Calculated properties

crystal, space group, functional, result
InIrS, P2₁/c, r²SCAN, volume 18.5 Å³ per atom
VMoBr6, P42/m, r2SCAN+U+rVV10, formation energy -0.92 eV per atom